{"formula": "surface step MoO2Br2* + SiI3* → MoO2Br* + SiBrI3* on the silicon-terminated (110) face of Mo5Si3", "xc": "harmonic transition-state theory on optB88-vdW//rev-vdW-DF2", "remark": "the same calculation in rev-vdW-DF2 missed its lab check on barriers; close to its periodic image, so may depend on the cell's size; the barrier may be far too high, as the top wasn't joined to the reactant; no saddle, as the path falls straight to the products", "log10 of the forward rate constant in s⁻¹ (200 °C, per site at unit coverages)": 9.3, "log10 of the forward rate constant in s⁻¹ (300 °C, per site at unit coverages)": 10.0, "log10 of the forward rate constant in s⁻¹ (400 °C, per site at unit coverages)": 10.6, "log10 of the backward rate constant in s⁻¹ (300 °C, per site at unit coverages)": 6.4}
{"formula": "reaction [Ru(CH3N5)2(OH)2(H2O)2]⁺(aq) ⇌ [Ru(CH2N5)(CH3N5)(OH)2(H2O)2](aq) + H⁺(aq)", "case": "ligand, in any protonation state: 5-aminotetrazolate", "xc": "ωB97M-V/C-PCM//B3LYP-D4 with no outer waters and a literature proton hydration energy", "remark": "the same calculation in ωB97M-V/SMD missed its lab check", "pKa at 25 °C": 4.6}